Computed values

Calculations on ZrMnIr intermetallic in Imma, No. 74 with LDA yield a theoretical VBM–CBM gap of 0.00 eV.